Calculated properties

According to r²SCAN+rVV10, MoO2Cl2 adsorbed on a full inhibitor layer of hexanethiol (bound by HexSH + OH* → C6H13S* + H2O; 4.5 per nm²) on amorphous Al2O3 with 7.2 OH per 100 Å² of surface (1.11 nm² cell) (remark: not checked against measurements; includes a rearrangement of the surface; one patch of a glass that a learned potential made; the slab has a lower form) has a molecular E_ads, negative for exothermic adsorption of -0.52 eV.
According to rev-vdW-DF2//r²SCAN+rVV10, (1,3-cyclohexadiene)(p-cymene)ruthenium adsorbed on silicon (100) surface, 2×1 dimer reconstruction, with one hydrogen atom on each dimer atom (1.18 nm² cell) (remark: not checked against measurements; crowded by its periodic images) has a molecular E_ads, negative for exothermic adsorption of -0.74 eV.
At the r²SCAN+rVV10 level, tricarbonyl(2,3-dimethylbutadiene)ruthenium adsorbed on a full inhibitor layer of butanethiol (bound by BuSH → C4H9S* + ½ H2; 6.1 per nm²) on bare Cu(111) slab (1.48 nm² cell) (remark: not checked against measurements) shows a molecular E_ads, negative for exothermic adsorption of -0.40 eV.
According to ωB97M-V//r²SCAN+rVV10, dichlorobis(cyclopentadienyl)hafnium adsorbed on a full inhibitor layer of (dimethylamino)trimethylsilane (bound by SiMe3(NMe2) + H* → SiC3H9* + C2H7N; 2.5 per nm²) on amorphous HfO2 with 6.7 OH per 100 Å² of surface (1.19 nm² cell) (remark: not checked against measurements; one patch of a glass that a learned potential made) has a molecular E_ads, negative for exothermic adsorption of -0.95 eV.
At the rev-vdW-DF2//r²SCAN+rVV10 level, bis(2,4-dimethylpentadienyl)ruthenium adsorbed on amorphous Si3N4 with 4.3 NH2 and 4.3 NH per 100 Å² of surface (1.16 nm² cell) (remark: not checked against measurements; one patch of a glass that a learned potential made; the slab has a lower form) shows a molecular E_ads, negative for exothermic adsorption of -0.74 eV.
At the ωB97M-V//r²SCAN+rVV10 level, (dimethylamino)trimethylsilane adsorbed on amorphous Si2N2O functionalized with NH2 at 1.7/nm², OH at 3.4/nm² and NH at 3.4/nm² (1.18 nm² cell) (remark: not checked against measurements; one patch of a glass that a learned potential made; the slab has a lower form) shows a molecular E_ads, negative for exothermic adsorption of -0.83 eV.
According to optB88-vdW//r²SCAN+rVV10, MoO2Cl2 adsorbed on a full inhibitor layer of (diethylamino)trimethylsilane (bound by SiMe3(NEt2) + H* → SiC3H9* + C4H11N; 2.8 per nm²) on amorphous SiO2 with 4.1 OH per nm² (1.45 nm² cell) (remark: not checked against measurements; one patch of a glass that a learned potential made; the slab has a lower form) has a molecular E_ads, negative for exothermic adsorption of -0.61 eV.
At the rev-vdW-DF2//r²SCAN+rVV10 level, butylphosphonic acid adsorbed on bare Ru(0001) slab (1.01 nm² cell) (remark: this method missed its lab check on desorption) shows a molecular E_ads, negative for exothermic adsorption of -1.46 eV.
According to r²SCAN+rVV10, (1-ethyl-1,4-cyclohexadiene)(ethylbenzene)ruthenium adsorbed on a full inhibitor layer of trimethoxy(propyl)silane (bound by Si(nPr)(OMe)3 → SiC5H13O2* + CH3O*; 1.7 per nm²) on clean (100) surface of TiN (1.78 nm² cell) (remark: not checked against measurements; its electronic state is in doubt) has a molecular E_ads, negative for exothermic adsorption of -0.69 eV.
According to r²SCAN+rVV10, MoOCl4 adsorbed on a full inhibitor layer of ethanol (bound by EtOH → C2H5O* + ½ H2; 6.7 per nm²) on bare W(110) slab (1.48 nm² cell) (remark: not checked against measurements; the adsorbed precursor is ionized, so this holds only at about one per cell) has a molecular E_ads, negative for exothermic adsorption of -2.40 eV.
According to rev-vdW-DF2//r²SCAN+rVV10, dicarbonyl(cyclopentadienyl)(ethyl)ruthenium adsorbed on amorphous Ta2O5 with 4.7 OH per 100 Å² of surface (1.27 nm² cell) (remark: not checked against measurements; one patch of a glass that a learned potential made; the slab has a lower form) has a molecular E_ads, negative for exothermic adsorption of -0.99 eV.
According to r²SCAN+rVV10, MoO2Cl2 adsorbed on a full inhibitor layer of acetylacetone (enol) (bound by Hacac → C5H7O2* + ½ H2; 2.4 per nm²), less one molecule per cell, on bare Pt(111) slab (1.67 nm² cell) (remark: not checked against measurements) has a molecular E_ads, negative for exothermic adsorption of -1.93 eV.
At the rev-vdW-DF2//r²SCAN+rVV10 level, MoO2Cl2 adsorbed on a full inhibitor layer of aniline (bound by aniline + OH* → C6H6N* + H2O; 2.7 per nm²) on amorphous TiO2 with 4.1 OH per 100 Å² of surface (1.46 nm² cell) (remark: not checked against measurements; one patch of a glass that a learned potential made) shows a molecular E_ads, negative for exothermic adsorption of -1.19 eV.
According to r²SCAN+rVV10, MoO2Cl2 adsorbed on a full inhibitor layer of bis(dimethylamino)dimethylsilane (bound by SiMe2(NMe2)2 + 2 H* → SiC4H13N* + C2H7N; 2.0 per nm²), less one molecule per cell, on amorphous WO3 with 4.1 OH per nm² (a model of tungsten's native oxide) (1.46 nm² cell) (remark: not checked against measurements; one patch of a glass that a learned potential made) has a molecular E_ads, negative for exothermic adsorption of -1.43 eV.